Calculated properties

Calculations on an O atom (bonded to 1 Ga and 3 Zn at 1.84 to 2.27 Å) in non-crystalline InGaZnO<sub>4</sub> (quenched structure 7, no defects) with LAK on r2SCAN geometries (remark: such values missed their lab check; a learned potential made the glass) yield an oxygen-17 quadrupolar coupling C_Q of 2.00 MHz.